Calculated properties

r2SCAN+U gives monoclinic Mn$_6$O$_{11}$F (C2) an orbital-resolved DOS at E$_F$ for Mn 3d (eV⁻¹ per Mn atom) of 0.20, an orbital-resolved DOS at E$_F$ for O 2p (eV⁻¹ per O atom) of 0.049 and an orbital-resolved DOS at E$_F$ for F 2p (eV⁻¹ per F atom) of 0.038.
r2SCAN predicts that orthorhombic NiIrPt$_2$ (Cmmm) has an orbital-resolved DOS at E$_F$ for Ni 3d (eV⁻¹ per Ni atom) of 0.64, an orbital-resolved DOS at E$_F$ for Ir 5d (eV⁻¹ per Ir atom) of 1.00 and an orbital-resolved DOS at E$_F$ for Pt 5d (eV⁻¹ per Pt atom) of 0.56.
r2SCAN predicts that NbNi7Pt4 (P-1) has an electronic density of states N(E$_F$) with SO coupling of 0.88 per eV per atom and a cohesive energy with SOC of 5.10 eV/atom.
r2SCAN predicts that A15 Ti$_3$Sb has an imaginary part of the interband dielectric function at 3 eV of 11 and an imaginary part of the interband dielectric function at 5 eV of 7.2.
r2SCAN+rVV10 predicts that monoclinic C$_9$H$_{13}$N$_3$OSSn (P2$_1$) has an average Bader volume of N of 17.3 Å³, an average Bader volume of H of 7.2 Å³, an average Bader volume of Sn of 16.7 Å³, an average Bader volume of C of 11.0 Å³, an average Bader volume of O of 15.9 Å³ and an average Bader volume of S of 26.5 Å³.
r2SCAN predicts that tetragonal La$_2$Ni$_3$AuGa$_4$ (P$\bar{4}$m2) has an imaginary part of the interband dielectric function at 0.5 eV of 92, an imaginary part of the interband dielectric function at 0.75 eV of 51, an imaginary part of the interband dielectric function at 1 eV of 27, an imaginary part of the interband dielectric function at 1.25 eV of 20, an imaginary part of the interband dielectric function at 1.5 eV of 18 and an imaginary part of the interband dielectric function at 2 eV of 15.
r2SCAN predicts that monoclinic Na$_2$ZrSeS$_2$ (C2/m) has an electric field gradient V$_{zz}$ at Zr of 1.01 ×10²¹ V/m², an EFG asymmetry parameter η at the Zr site of 0.22, a magnitude of the Zr quadrupole coupling constant of 4.29 MHz, a highest nuclear quadrupole resonance frequency of zirconium of 1.27 MHz, an electric field gradient V$_{zz}$ at Se of -4.62 ×10²¹ V/m² and an EFG asymmetry parameter η at the Se site of 0.05.
r2SCAN+rVV10 predicts that AlPSe2S2 (P1) has a K$_0$ of 28 GPa.
r2SCAN+U predicts that orthorhombic CeCmZr$_2$O$_7$ (Imma) has a theoretical energy gap of 1.4 eV.
r2SCAN gives tetragonal Mg$_2$ZrRh$_4$Ge (P4/mmm) a resistivity–mean free path product along the worst axis of 28.7 ×10⁻¹⁶ Ω m².
r2SCAN predicts that orthorhombic LaMgIrIn$_3$ (Pmma) has a colour parameter L* of 81, an a* coordinate in CIELAB color space of -3, a b* value of 6 and a CIELAB chroma of 7.
r2SCAN gives monoclinic Hg$_2$Mo$_2$TeO$_9$ (P2$_1$/c) an occupation n_5p per Te atom of 1.8, an occupied Te 5p band centre relative to the VBM of -4.56 eV, an occupation n_2p per O atom of 4.8 and an occupied O 2p band centre relative to the VBM of -3.21 eV.
r2SCAN predicts that tetragonal ZrPd$_4$Au$_3$ (I4/mmm) has a magnitude of the Pd quadrupole coupling constant of 103 MHz and a highest nuclear quadrupole resonance frequency of palladium of 30.9 MHz.
r2SCAN+U+rVV10 predicts that triclinic C$_{12}$H$_{24}$Ca$_2$N$_6$NiO$_{24}$ (P$\bar{1}$) has a ΔE$_f$ of -0.9 eV/atom.
r2SCAN gives monoclinic PtAuSb$_4$ (P2$_1$/c) a d$_{NN}$(Pt–Sb) of 2.69 Å and a d$_{NN}$(Au–Sb) of 2.77 Å.
r2SCAN gives monoclinic KBeGaAs$_2$ (C2/m) a mean atomic volume of 23 A^3/atom.